Crystal, System, Theory, Remark, Onset of the O K-edge absorption (where the cross-section reaches 0.25 Mb) [eV], Centroid of the O K-edge absorption (over 528 to 548 eV) [eV], Peak energy of the O K-edge absorption (1st of 2 peaks) [eV], Peak energy of the O K-edge absorption (2nd of 2 peaks) [eV]
"amorphous mixed oxide of indium, gallium and zinc in the atomic proportions 5:1:3", "O atom (neighbours Ga at 1.85 Å (which has 4 O), Ga at 1.86 Å (4 O), In at 2.20 Å (6 O)), defect-free, melt-quenched sample 2, broadened by 1 eV, energy scale aligned to the experimental peak of ZnO", LAK with a full core hole on r2SCAN geometries, such values missed their lab check; a learned potential made the glass, 532.29, 538.48, 536.2, 546.3